We ran optB86b-vdW on Mg3Ge2 in P43212 and found that its density of states within about 0.4 eV of the Fermi level is 0.321 states/eV per atom. When the neutral V_Ir defect (4-fold site) in Ir2NpSi2 in P4/nmm, tetragonal (calculated in a cell of 40 atoms) is calculated with r2SCAN (remark: not the ground state), the density of states within about 0.4 eV of the Fermi level is 0.718 states/eV per atom, the spin polarisation near the Fermi level is 37.52 %, the net spin moment of the cell is 28.8 μB and the largest spin moment on one atom is 3.614 μB. When AsBaSb in P3m1, trigonal is calculated with MVS, the density of states within about 0.4 eV of the Fermi level is 0.262 states/eV per atom. When Ca2Mg3Ir in P63/mmc is calculated with r2SCAN, the density of states within about 0.4 eV of the Fermi level is 0.562 states/eV per atom. When the Al_Si defect (next to 6 Mo, 3 Si and 1 Ti) in Mo4Si5Ti2 in C2/c, monoclinic (substituted fraction x = 1/20) is calculated with r2SCAN, the density of states within about 0.4 eV of the Fermi level is 0.563 states/eV per atom. When the Pb_Al defect in AlCaGePt2 in P4/nmm, tetragonal (doped with 25% lead) is calculated with rev-vdW-DF2, the density of states within about 0.4 eV of the Fermi level is 0.530 states/eV per atom. We ran OFR2 on the neutral Mg_Ga defect in Ga2Mg3PdY3 in P31m, trigonal (calculated in a cell of 27 atoms) and found that its density of states within about 0.4 eV of the Fermi level is 0.734 states/eV per atom. When the Sn_Ga defect in BaGa2Pd2Sr in P-3m1, trigonal (substituted fraction x = 1/8) is calculated with HISS, the density of states within about 0.4 eV of the Fermi level is 0.584 states/eV per atom. When Pt5Sn in C2/m, monoclinic is calculated with r2SCAN, the density of states within about 0.4 eV of the Fermi level is 0.739 states/eV per atom. We ran LDA on the Cu_Zn defect in antiperovskite CNi3Zn (substituted fraction x = 1/8) and found that its density of states within about 0.4 eV of the Fermi level is 0.668 states/eV per atom. When Al5HfIr in P4/mmm, tetragonal is calculated with PBEsol, the density of states within about 0.4 eV of the Fermi level is 0.344 states/eV per atom. We ran optB88-vdW on the neutral V_Ni defect in CaNi3O4 in Pm-3n, cubic (calculated in a cell of 32 atoms) and found that its density of states within about 0.4 eV of the Fermi level is 0.459 states/eV per atom, its spin polarisation near the Fermi level is -6.95 %, its net spin moment of the cell is 0.662 μB and its largest spin moment on one atom is 0.273 μB. We ran r2SCAN+SOC on the N_C defect in CHfSZr in P-6m2, hexagonal (substituted fraction x = 1/8) and found that its density of states within about 0.4 eV of the Fermi level is 0.239 states/eV per atom. When the N_S defect (site 2 of 3) in GeS5Sc5 in C2/m, monoclinic (substituted fraction x = 1/20) is calculated with BEEF-vdW, the density of states within about 0.4 eV of the Fermi level is 0.212 states/eV per atom. When the Ir_Si defect in Ni2Si2Zr in I4/mmm, tetragonal (substituted fraction x = 1/10) is calculated with r2SCAN, the density of states within about 0.4 eV of the Fermi level is 0.589 states/eV per atom. When the Bi_Sn defect in AlLa9Sn2 in P4/mmm, tetragonal (substituted fraction x = 1/4) is calculated with MS-B86bl, the density of states within about 0.4 eV of the Fermi level is 1.175 states/eV per atom. When a neutral Zn vacancy (site 2 of 3) in ScAu4Zn3 in P4/mmm (32-atom cell) is calculated with HISS, the density of states within about 0.4 eV of the Fermi level is 0.264 states/eV per atom. When Ba substituting for Y in YWO4 in C2/c (1 in 4) is calculated with HSE06, the density of states within about 0.4 eV of the Fermi level is 0.137 states/eV per atom. When the Bi_Se defect (next to 1 Mo and 2 W) in MoSe8TiW2 in Pmm2, orthorhombic (substituted fraction x = 1/16) is calculated with r2SCAN+SOC, the density of states within about 0.4 eV of the Fermi level is 0.403 states/eV per atom. When PtTe in R-3m, rhombohedral is calculated with r2SCAN+rVV10, the density of states within about 0.4 eV of the Fermi level is 0.440 states/eV per atom. We ran HSE06 on the neutral V_Co defect in CoNb2Rh in P4/mmm, tetragonal (calculated in a cell of 32 atoms) and found that its density of states within about 0.4 eV of the Fermi level is 0.778 states/eV per atom. We ran OFR2 on the neutral Sn_Ca defect (site 2 of 2) in Ca3LaSn12 in P4/mmm, tetragonal (calculated in a cell of 32 atoms) and found that its density of states within about 0.4 eV of the Fermi level is 0.468 states/eV per atom. We ran SOGGA11 on the W_Ti defect in Cu3O12Ti4 in Im-3, cubic (substituted fraction x = 1/8) and found that its density of states within about 0.4 eV of the Fermi level is 0.377 states/eV per atom. When Zn substituting for Pt (site 1 of 4) in Mg2ZrPt9 in P4/mmm (1 in 18) is calculated with PBEsol, the density of states within about 0.4 eV of the Fermi level is 0.591 states/eV per atom. When Ge substituting for As (5-fold site) in Ba2Ag4SbAs3 in C222 (1 in 9) is calculated with N12, the density of states within about 0.4 eV of the Fermi level is 0.341 states/eV per atom. When IrNi7 in Fm-3m is calculated with PBEsol, the density of states within about 0.4 eV of the Fermi level is 1.567 states/eV per atom, the spin polarisation near the Fermi level is -43.10 % and the largest spin moment on one atom is 0.823 μB. When the neutral As_i defect in As4PSe3Y8 in R-3m, rhombohedral (calculated in a cell of 32 atoms) is calculated with optPBE-vdW, the density of states within about 0.4 eV of the Fermi level is 0.279 states/eV per atom. When the neutral Mo_i defect in In3MoZr4 in P4/mmm, tetragonal (calculated in a cell of 32 atoms) is calculated with r2SCAN, the density of states within about 0.4 eV of the Fermi level is 0.561 states/eV per atom. When the Li_Cu defect in CoCuFeGe2 in Pmma, orthorhombic (doped with 25% lithium) is calculated with r2SCAN+rVV10, the density of states within about 0.4 eV of the Fermi level is 0.542 states/eV per atom. When the neutral V_Sr defect in Ga3In4Sr in P4/mmm, tetragonal (calculated in a cell of 32 atoms) is calculated with PBEsol, the density of states within about 0.4 eV of the Fermi level is 0.344 states/eV per atom. We ran r2SCAN on the Zn_Si defect (site 1 of 2) in IrNb2PdSi2 in Pmc21, orthorhombic (substituted fraction x = 1/8) and found that its density of states within about 0.4 eV of the Fermi level is 0.427 states/eV per atom. We ran MS-PBEl on the neutral V_Mg defect in BaGaInMg2 in I4mm, tetragonal (calculated in a cell of 25 atoms) and found that its density of states within about 0.4 eV of the Fermi level is 0.581 states/eV per atom.